Computed values

- monoclinic Rb2AcLaSe4 (P2/m, monoclinic), lattice fixed to that of K2AcLaSe4: DFT (r2SCAN) lowest q = 0 optical phonon frequency ν_opt (minus sign if imaginary) 47.85 cm⁻¹, average electronic part of the relative permittivity 4.711, orientationally averaged refractive index in the long-wavelength limit 2.171
- tetragonal Ru2GeZn (P4/mmm, tetragonal): DFT-LDA volume 13 Å³/atom
- monoclinic ZnPS3 (C2/m, monoclinic): HSE06+D3(BJ) lowest q = 0 optical phonon frequency ν_opt (minus sign if imaginary) 56.77 cm⁻¹
- orthorhombic Mo3AlGa2Sb3 (Fmm2, orthorhombic): DFT (r2SCAN) lowest q = 0 optical phonon frequency ν_opt (minus sign if imaginary) 108.7 cm⁻¹
- trigonal Ge3S2Se3Te (P3m1, trigonal), lattice fixed to that of Hf3S2Se3Te: r²SCAN-L electronic DOS in a window of about ±0.2 eV centered on the Fermi energy 0.422 states/eV per atom
- tetragonal ordered Mg0.5Zn0.5GeP2 (I-4, tetragonal), lattice fixed to that of MgCdGe2P4: hybrid DFT (HSE06) computed E_g^dir 1.779 eV
- tetragonal TaNi6In (P4/mmm, tetragonal): MACE-MPA-0 (machine-learned potential) shear modulus (VRH average) 91.10 GPa, Young's modulus E in the Hill approximation 233.6 GPa, C11 275.1 GPa, C12 143.2 GPa, C13 132.8 GPa, C33 244.0 GPa
- rhombohedral ordered In0.4Ga0.4Al0.2N (R3m, rhombohedral): DFT (r2SCAN) conduction-band effective mass 0.12 m0
- Ti2CrN (R-3m): PBEsol+DMFT highest long-lived on-site d-electron moment in the paramagnetic (PM) phase 3.448 Bohr magnetons, largest unscreened (instantaneous) d-shell local moment 3.761 Bohr magnetons
- monoclinic HfTi2PtS8 (C2/m, monoclinic): SevenNet-0 (machine-learned potential) (remark: without LO-TO splitting) top zone-centre optical mode 315 cm⁻¹
- Rh4As4Se3S (R3): r²SCAN+rVV10 (remark: doubtful: it includes the strain energy of another functional's geometry) RhAsS–RhAsSe mixing energy (P213 endmembers as reference) 9.084 meV per atom
- rhombohedral FeAuF6 (R-3, rhombohedral), ε_biax = +1.6% in the (10-10) plane: MACE-MPA-0 (machine-learned potential) E_strained − E_unstrained -20.98 meV per atom, average in-plane normal stress (+ tensile, − compressive) -0.325 GPa